DFT results

1. SnF4 surface with (001) orientation, top Sn atom (originally bonded to 6 F) carrying 4 CH3 (the surface has 4 F fewer), 1.65 nm² cell: r²SCAN+rVV10 (remark: a state is an ion pair, not a neutral adsorbed molecule; a state may be metastable) q_Bader(Sn) 1.62 e, total Bader charge on the ligands -0.98 e, displacement of the Sn atom away from the surface 3.01 Å, number of surface atoms still bonded to the Sn atom 0.0
2. fluorinated rutile SnO2(110) slab with 9.3 surface F per nm², top Sn atom (originally bonded to 5 O and 1 F) carrying 1 OCH3 (the surface has 1 F fewer), 1.29 nm² cell: r²SCAN+rVV10 (remark: a state may be metastable; sensitive to the slab's thickness) q_Bader(Sn) 2.58 e, total Bader charge on the ligands -0.55 e, displacement of the Sn atom away from the surface 0.04 Å, d_min(Sn–surface) 2.10 Å, number of surface atoms still bonded to the Sn atom 5